Simulation summary

With revTPSS, we obtain for tetragonal CaB$_2$C$_2$ [I4/mcm] a computed band gap of 0.50 eV.
Calculations on the (11$\bar{2}$0) trigonal TiTa$_2$Mo$_6$ surface [P$\bar{3}$1m] (7.7 Å film) with HSE06 yield a computed band gap of 0.00 eV.
With PBEsol, we obtain for the (100) orthorhombic Au$_4$CuGa surface [Cmmm] (8.3 Å film) a computed band gap of 0.00 eV.
With rev-vdW-DF2, we obtain for orthorhombic Mn$_2$BrI$_5$ [Amm2] a computed band gap of 0.00 eV.
With PBEsol, we obtain for a slab model of the (0001) surface of Mg$_2$CuAl (about 13 Å thick (on the ordered crystal's own axes), with Cd for the outermost Mg) a computed band gap of 0.00 eV.
With HSE06, we obtain for Ti2PdN [P63/mmc] a computed band gap of 0.00 eV.
Calculations on a slab model of the (101) surface of ScTa$_2$Ga$_4$ (about 13 Å thick (on the ordered crystal's own axes), with Al for the outermost Ga) with PBEsol yield a computed band gap of 0.00 eV.
With HSE06, we obtain for the (100) surface of Sc2Se2Te [Immm] (5.9 Å film) a computed band gap of 0.86 eV.
With r²SCAN, we obtain for tetragonal MgAgCu$_2$ [I$\bar{4}$m2] a computed band gap of 0.00 eV.
With SOGGA, we obtain for YPt2In [P21/m] a computed band gap of 0.00 eV.
With HSE06, we obtain for orthorhombic GePtO$_4$ [Cmmm] a computed band gap of 1.31 eV.
With HSE06, we obtain for the (100) orthorhombic La$_3$AlO surface [Cmcm] (5.7 Å film) a computed band gap of 0.00 eV.
With HSE03, we obtain for a 2D sheet of monoclinic SbAsTe$_3$ [C2/m] (1 layer) a computed band gap of 0.64 eV.
Calculations on tetragonal YVSe$_4$ [I4$_1$/a] with CAM-B3LYP yield a computed band gap of 3.52 eV.
Calculations on Mg4Pt2PdAu [R-3m] with HSE06 yield a computed band gap of 0.00 eV.
With HSE06, we obtain for the (100) orthorhombic WPt$_3$ surface [Pmmn] (9.1 Å film) a computed band gap of 0.00 eV.